| Compound | Symmetry | System | Functional | Remark | Smallest-magnitude principal value of the ¹⁹⁵Pt hyperfine tensor [MHz] | Intermediate-magnitude principal value of the ¹⁹⁵Pt hyperfine tensor [MHz] | ¹⁹⁵Pt principal hyperfine coupling constant (largest in magnitude) [MHz] | Core-polarization part of the isotropic ¹⁹⁵Pt hyperfine coupling [MHz] |
|---|---|---|---|---|---|---|---|---|
| diamond cubic Si | Fd-3m | Pt on Si's site, charge -1, spin 1/2, about C1 symmetry, nucleus: Pt with 4 Si at 2.31 to 2.34 Å, part of the defect and with the most spin | HSE06 hybrid DFT | transition-metal guests' couplings missed their lab check; not the lowest state that a search found; the ground state is unsure; much of the isotropic part may be the PAW potential's error; the orbital term is left out, and may be large | 243 | -431 | -735 | -138 |